According to r²SCAN+rVV10, P63/mmc Ti3AlC2(0001) on I-42d CuAlS2(101) (remark: this method failed a lab check: work of separation) has a W$_{sep}$ of 2.61 J m-2.
At the r²SCAN+rVV10 level, TaN(10-11) [P-6m2]/MoP$_{2}$(111) shows a W$_{sep}$ of 4.07 J m-2, a shortest interatomic distance across the interface of 2.49 angstrom and a Φ(film) − Φ(substrate) of -0.65 eV.
At the r²SCAN+rVV10 level, Sb$_{2}$Te$_{3}$(0001)/Bi$_{2}$O$_{2}$Se(103) shows a W$_{sep}$ of 0.38 J m-2, a shortest interatomic distance across the interface of 3.20 angstrom and a potential step due to the interface dipole of -0.11 eV.
At the r²SCAN+rVV10 level, P21/c La2SiO5(10-1) on R-3m LaSb5O12(10-14) shows a W$_{sep}$ of 0.94 J m-2, a shortest interatomic distance across the interface of 2.08 angstrom and a potential step due to the interface dipole of -1.90 eV.
According to r²SCAN+rVV10, P6/mmm YSi2(10-11) on P63/mmc ZrNi3(10-10) has a W$_{sep}$ of 3.34 J m-2, a shortest interatomic distance across the interface of 2.30 angstrom and a Φ(film) − Φ(substrate) of -0.76 eV.
According to r²SCAN+rVV10, Hf$_{2}$S(10-10)/AlP(111)A (remark: this method failed a lab check: work of separation) has a W$_{sep}$ of 2.07 J m-2.
According to r²SCAN+rVV10, VP(10-10)/RbNdSe$_{2}$(0001) (remark: this method failed a lab check: work of separation) has a W$_{sep}$ of 0.30 J m-2.
At the r²SCAN+rVV10 level, Ga$_{2}$AsP(112) [zincblende (110)]/RbSmO$_{2}$(10-14) shows a W$_{sep}$ of 0.62 J m-2, a shortest interatomic distance across the interface of 1.85 angstrom and a potential step due to the interface dipole of 2.08 eV.
According to r²SCAN+rVV10, BiF$_{3}$(101)/MnTe(0001) has a W$_{sep}$ of 0.92 J m-2, a shortest interatomic distance across the interface of 2.03 angstrom and a potential step due to the interface dipole of -0.49 eV.
At the r²SCAN+rVV10 level, Sb$_{2}$S$_{3}$(100)/CdP$_{2}$(100) shows a W$_{sep}$ of 0.35 J m-2, a shortest interatomic distance across the interface of 2.82 angstrom and a potential step due to the interface dipole of -0.03 eV.
At the r²SCAN+rVV10 level, BiOBr(001)/MgF$_{2}$(110) shows a W$_{sep}$ of 0.21 J m-2, a shortest interatomic distance across the interface of 2.87 angstrom and a potential step due to the interface dipole of -0.19 eV.
According to r²SCAN+rVV10, P3121 IrGe4(0001) on I-42d AgAlSe2(103) (remark: this method failed a lab check: work of separation) has a W$_{sep}$ of 1.15 J m-2.
According to r²SCAN+rVV10, cubic La$_{2}$O$_{3}$(110)/P(010) has a W$_{sep}$ of 0.44 J m-2, a shortest interatomic distance across the interface of 2.96 angstrom and a potential step due to the interface dipole of -0.78 eV.
At the r²SCAN+rVV10 level, Ta$_{4}$N$_{5}$(001)/MgAu(100) shows a W$_{sep}$ of 1.62 J m-2, a shortest interatomic distance across the interface of 2.39 angstrom and a Φ(film) − Φ(substrate) of -1.89 eV.
According to r²SCAN+rVV10, Zn(0001)/ilmenite-type CaSnO$_{3}$(0001) (remark: this method failed a lab check: work of separation) has a W$_{sep}$ of 0.51 J m-2.
At the r²SCAN+rVV10 level, SrSe(100)/monoclinic HfZrO$_{4}$(001) [ferroelectric hafnia (100)] shows a W$_{sep}$ of 0.89 J m-2, a shortest interatomic distance across the interface of 2.43 angstrom and a potential step due to the interface dipole of -1.31 eV.
According to r²SCAN+rVV10, Ni(111) deposited on PdSi(011) (remark: this method failed its lab check) has a W$_{sep}$ of 3.53 J m-2, an effective work of adhesion min(W$_{sep}$, 2γ_metal) of 3.53 J m-2 and a contact angle θ of 65 degrees.
At the r²SCAN+rVV10 level, Rh$_{2}$O$_{3}$(001)/cubic ZrO$_{2}$(110) shows a W$_{sep}$ of 1.75 J m-2, a shortest interatomic distance across the interface of 1.96 angstrom and a potential step due to the interface dipole of 1.53 eV.
At the r²SCAN+rVV10 level, PtSe$_{2}$(0001)/TiS$_{3}$(10-1) (remark: this method failed a lab check: work of separation) shows a W$_{sep}$ of 0.33 J m-2.
According to r²SCAN+rVV10, K$_{2}$PtS$_{2}$(011)/LuNiSb(110) has a W$_{sep}$ of 1.04 J m-2, a shortest interatomic distance across the interface of 2.20 angstrom and a potential step due to the interface dipole of -2.01 eV.
According to r²SCAN+rVV10, Ag(001) deposited on S-ended Ti$_{2}$SC(0001) has a W$_{sep}$ of 1.66 J m-2, an effective work of adhesion min(W$_{sep}$, 2γ_metal) of 1.66 J m-2, a contact angle θ of 74 degrees and a metal–substrate distance of 2.40 angstrom.
At the r²SCAN+rVV10 level, BaCO$_{3}$(101)/Ge$_{2}$ON$_{2}$(110) shows a W$_{sep}$ of 1.35 J m-2, a shortest interatomic distance across the interface of 1.86 angstrom and a potential step due to the interface dipole of -1.62 eV.
According to r²SCAN+rVV10, Ir(001) on MgCO3(10−14) (calcite structure) (remark: this method failed a lab check: a work of adhesion's change between two substrates) has a W$_{sep}$ of 0.80 J m-2, an effective work of adhesion min(W$_{sep}$, 2γ_metal) of 0.80 J m-2 and a contact angle θ of 141 degrees.
According to r²SCAN+rVV10, BaSnO$_{3}$(100)/LaOS(201) has a W$_{sep}$ of 1.64 J m-2, a shortest interatomic distance across the interface of 1.94 angstrom and a potential step due to the interface dipole of -0.30 eV.